Simulation summary

Within DFT-r2SCAN, Al6PSb5 [Pmmm, no. 47] (P = 1.5 GPa) is found to have a density of states within about 0.4 eV of the Fermi level of 0.446 states/eV per atom. CdSe [R3m, no. 160] was studied in mBJ, where its hole mass (harmonic mean over directions) equals 0.410 m_e. In experiments on CdSe (P63mc), the hole mass is 0.6 m_e (density-of-states). SnSi4Ge5 [Imm2] was studied in r²SCAN0, where its calculated band gap equals 1.62 eV. Within DFT-PBEsol, Nb3MoC4 [I4/mmm, no. 139] is found to have an elastic constant C33 of 721.9 GPa, an elastic constant C44 of 163.1 GPa, a Poisson's ratio (Hill average) of 0.240, a longitudinal speed of sound in a polycrystal of 8.630 km/s, a transverse speed of sound in a polycrystal of 5.045 km/s and an elastic Debye temperature of 753.7 K. Within DFT-r2SCAN, monoclinic ScOF ((001) biaxial strain, ε = -1%) is found to have an electron effective mass of 2.46 electron masses. Within DFT (LDA), C8H16N2O8S2 [P-1, no. 2] is found to have a calculated smallest direct gap of 3.048 eV. AgAsF4 [Pmn21, no. 31] was studied in DFT-PBEsol (remark: doubtful), where its hole mass (harmonic mean over directions) equals 4.345 m_e. La5Bi4Sb [Immm, no. 71] was studied in TPSS, where its calculated band gap equals 0.00 eV. Within MACE-MPA-0 (machine-learned potential), PdNi2InSb [P3m1, no. 156] (remark: without LO-TO splitting) is found to have a highest zone-center phonon of 239 cm⁻¹. Within DFT-HSE06, PbI2 [Pnma, no. 62] is found to have a calculated smallest direct gap of 3.092 eV and a hole mass (harmonic mean over directions) of 1.816 m_e. In experiments on PbI2 (hexagonal, P-3m1), the band gap is 2.3 eV (300 K, direct). SrAuAs [P63/mmc, no. 194] was studied in DFT-r2SCAN, where its bulk modulus equals 64 GPa. Ta4Mo3 [I4/mmm, no. 139] (+1% [100] uniaxial strain) was studied in revTPSS, where its density of states within about 0.2 eV of the Fermi level equals 0.819 states/eV per atom, its energy relative to the unstrained cell equals 0.994 meV/atom and its uniaxial stress, positive in tension equals 2.265 GPa. Within DFT-r2SCAN, wurtzite ZnTe (+2% [11-20] uniaxial strain) is found to have an electron effective mass of 0.11 electron masses. In experiments on unstrained ZnTe (phase not stated), the electron mass is 0.122 m_e (3.5 K, cyclotron resonance). Ca2HfTiO6 [I4/m, no. 87] (P = 6 GPa) was studied in DFT-r2SCAN (remark: doubtful), where its electron effective mass equals 1.05 electron masses. Within DFT-PBEsol, BaCoBi2 [Cmcm, no. 63] is found to have a volume of 27.5 Å³ per atom. Within rev-vdW-DF2, Zr2TiS6 [P-31m, no. 162] is found to have an elastic constant C33 of 42.34 GPa, an elastic constant C44 of 12.05 GPa and a Poisson's ratio (Hill average) of 0.217.